Simulation summary

r2SCAN+rVV10 predicts that an F atom (bonded to C; one of 2 alike) of gaseous difluorocarbene (CF2) (single molecule in vacuum) has a bond length F-C of 1.30 Å.

r2SCAN+rVV10 predicts that the removal of one surface atom as H2O(g) on hydroxylated anatase TiO2(001) with 4.7 singly coordinated OH per nm², after adsorbing 3.1 HCl per nm² (simulation cell with a 1.28 nm² cross-section parallel to the surface) (remark: not checked against measurements; an upper bound) has a removal energy (at the easiest site found, with any ligands taken from the surface) of 1.35 eV.

PBEsol ΔSCF on r2SCAN+rVV10 geometries gives a Si atom (bonded to 3 Cl and Si; one of 2 alike) of intact adsorbed Si2Cl6 on bare Ru(0001) (coverage 0.99 per nm²) (remark: its lab check passed, but had no case like this; at best metastable, as a reacted form is lower) a core-level Si 2p3/2 binding energy (from the Fermi level, calibrated to one measured line) of 102.63 eV.

transition-state theory on HSE06-D3(BJ)//r2SCAN+rVV10 predicts that the reaction N-H* + WF6 → N-WF5* + HF at a full inhibitor layer of acetylacetone (enol) (bound by Hacac + NH2* → C5H7O2* + NH3; 3.4 per nm²), less one molecule per cell, on amorphous Si3N4 surface with 4.3 NH2 nm⁻² and 4.3 NH nm⁻² (10 Pa gas pressure, 1.16 nm² cell) (remark: not checked against measurements; from a constrained structure, not a true saddle; its edge-sharing tetrahedra may be unusually reactive; one patch of a glass that a learned potential made; the slab has a lower form; with estimated vibrations) has a Arrhenius activation energy of the reaction from the adsorbed state (400 °C) of 1.35 eV, a log10 of the rate constant of the reaction from the adsorbed state in s⁻¹ (400 °C) of 2.6, a log10 of the reverse rate constant in s⁻¹ (400 °C) of 12.9 and a log10 of the reaction probability per collision (400 °C) of -10.9.

HSE06 ΔSCF on r2SCAN geometries predicts that the Cl_{O}–Ge_{Zr} center in m-O2Zr (charge +1, on the O site with 3 Zr at 2.05 to 2.16 Å, atom: O with 1 Ge at 1.83 Å and 3 Zr at 2.13 to 2.30 Å, 1.8 Å from the defect) (remark: such values missed their lab check) has a core-level O 1s binding-energy shift (relative to the same site in the perfect crystal) of 0.97 eV and a core-level O 1s binding-energy shift (relative to the mean over O's sites in the perfect crystal) of 1.22 eV.

r2SCAN+rVV10 predicts that a supported W_6 cluster on a single layer of MoS2 (remark: this method missed its lab check; reactions weren't searched for, so a lower one may exist) has an energy of a form that breaks surface bonds, relative to the lowest intact form of -2.25 eV.

HSE06 on r2SCAN geometries predicts that an O atom (bonded to 1 In, 1 Ga and 1 Zn; 3.70 Å from the defect) at an O vacancy holding two H (charge +2; as one H on metal and a hydroxyl; the missing O was bonded to 3 Zn; nearest metals Zn at 1.8 Å, Zn at 2.2 Å, Zn at 2.5 Å, Zn at 3.2 Å and In at 3.7 Å) in amorphous InGaZnO4 (cooled at 270 K/ps) (remark: such values missed their lab check; a learned potential made the glass) has a quadrupole coupling C_Q of ¹⁷O of 5.20 MHz.

B2GP-PLYP-D3(BJ)//ωB97X-D3(BJ) predicts that dissociative electron ionization of gaseous P(SiH3)2 to SiH3, rearranged P(SiH3)⁺ and 2e⁻ (remark: not checked against measurements) has a thermochemical threshold energy at 0 K of 10.86 eV.

HSE06 (partly with r2SCAN force constants) + T-matrix and Boltzmann transport predicts that the Zr_{Sn} defect in rutile O2Sn (P42/mnm, tetragonal) (charge state 0, defect concentration 1×10²⁰ cm⁻³, T = 300 K, within the RTA) (remark: the same calculation in r2SCAN missed its lab check) has a phonon frequency (below which 50% of the heat is carried) of 3.0 THz and a phonon mean free path (below which 50% of the heat is carried) of 84 nm.

PBEsol ΔSCF on r2SCAN+rVV10 geometries gives a C atom (bonded to 3 H and S) of intact adsorbed MeSH on hydroxylated (-111) face of monoclinic-phase HfO2 bearing 2.3 terminal and 2.3 bridging OH groups per square nanometer (surface coverage 0.76 nm⁻²) (remark: its lab check passed, but had no case like this) a core-level C 1s binding energy (from the vacuum level of the adsorbate-free surface, calibrated to one measured line) of 290.39 eV.

RPBE gives Si (Fd-3m, cubic) (isotropic in-plane tensile strain, (111) orientation, out-of-plane lattice spacing optimized) (remark: not checked against measurements) an ideal biaxial strength (first peak of the true stress) of 16.0 GPa and an engineering biaxial strain at the peak stress of 18 %.

DFT-r2SCAN gives amorphous SiOₓ (x = 1.75) containing one interstitial Zn atom (in the +2 charge state, mean over the most stable site of each cell) (remark: the glass is a bond-switching model) a net spin moment of 0 μB.